DFT results

Pb5Se5S (#12) | PET-MAD-S 1.6 (machine-learned potential) | Voigt–Reuss–Hill shear modulus 17.96 GPa | isotropic Young's modulus in the Voigt–Reuss–Hill (VRH) scheme 46.81 GPa | highest zone-center phonon frequency of the computed cell 160.1 cm-1 | Poisson's ratio (Voigt–Reuss–Hill average) 0.303 | vL (polycrystal) 2.934 km s⁻¹ | aggregate shear-wave velocity VS 1.558 km s⁻¹